First-principles data

* diamond cubic silicon (space group Fd-3m), Te_Si-Pt_Si associate, charge +1, spin 1/2, about Cs symmetry, nucleus: Si with 1 Pt at 2.32 Å and 3 Si at 2.33 to 2.41 Å, 2.32 Å from the atom with the most spin, mean of 2 alike: DFT-HSE06 (remark: the isotropic part lacks core polarization) smallest-magnitude principal value of the ²⁹Si hyperfine tensor -14.1 MHz, intermediate-magnitude principal value of the ²⁹Si hyperfine tensor -15.8 MHz, largest-magnitude principal value of the ²⁹Si hyperfine tensor -32.9 MHz
* 3C-SiC (space group F-43m), Au on Si's site, 3C polytype, charge +1, spin 1, about C1 symmetry, nucleus: Si with 4 C at 1.87 to 1.88 Å, 1.87 Å from the atom with the most spin: DFT-HSE06 (remark: the ground state is unsure; the isotropic part lacks core polarization) smallest-magnitude principal value of the ²⁹Si hyperfine tensor 10.2 MHz, intermediate-magnitude principal value of the ²⁹Si hyperfine tensor 10.3 MHz, largest-magnitude principal value of the ²⁹Si hyperfine tensor 10.7 MHz
* HZO (space group Pc), Si_Hf-C_O associate, polar orthorhombic phase, Hf and Zr in alternate (001) planes, charge +1, spin 1/2, on the O site with 2 Hf and 1 Zr at a mean 2.11 Å, about C1 symmetry, nucleus: Si with 3 O at 1.65 to 1.70 Å and 1 C at 1.85 Å, part of the defect, 1.85 Å from the atom with the most spin: DFT-HSE06 (remark: the isotropic part lacks core polarization) smallest-magnitude principal value of the ²⁹Si hyperfine tensor 39.4 MHz, intermediate-magnitude principal value of the ²⁹Si hyperfine tensor 47.4 MHz, largest-magnitude principal value of the ²⁹Si hyperfine tensor 49.2 MHz
* low quartz (silica), Zr_Si-B_Si associate, charge 0, spin 1/2, about C1 symmetry, nucleus: Si with 4 O at 1.60 to 1.64 Å, 3.01 Å from the atom with the most spin: DFT-HSE06 (remark: the isotropic part lacks core polarization) smallest-magnitude principal value of the ²⁹Si hyperfine tensor 11.5 MHz, intermediate-magnitude principal value of the ²⁹Si hyperfine tensor 12.8 MHz, largest-magnitude principal value of the ²⁹Si hyperfine tensor 13.9 MHz
* zinc-blende GeSi, point defect Pd_Si, an ordered alloy, charge +1, spin 1/2, about C3v symmetry, nucleus: Si with 4 Ge at 2.40 Å, 10.02 Å from the atom with the most spin, mean of 3 alike: DFT-HSE06 (remark: sensitive to the k-mesh; rough, as it's sensitive to the k-mesh; the isotropic part lacks core polarization) smallest-magnitude principal value of the ²⁹Si hyperfine tensor -1.71 MHz, intermediate-magnitude principal value of the ²⁹Si hyperfine tensor -1.79 MHz, largest-magnitude principal value of the ²⁹Si hyperfine tensor -5.07 MHz